{"formula": "solid In2(C10H22N2O2)(iPr)4 (C10H22N2O2 has SMILES CC(C)(C)N([O-])CCN([O-])C(C)(C)C)", "case": "P21/c molecular solid, 4 f.u. in each primitive cell, hypothetical packing borrowed from the analogous gallium compound", "xc": "rev-vdW-DF2", "remark": "the real compound may be bridged, and far less volatile", "calculated density [g/cm^3]": 1.471, "length of the crystallographic unique axis [angstrom]": 9.476}
{"formula": "monoclinic (P21/c) ZrO2 with V on 3.12% of the cation sites and N on 1.56% of the anion sites", "case": "stress-free, one quasi-random Zr31VO63N cell", "xc": "r²SCAN+rVV10", "crystal density [g/cm^3]": 5.799, "effective phonon frequency of the polar modes [cm^-1]": 346}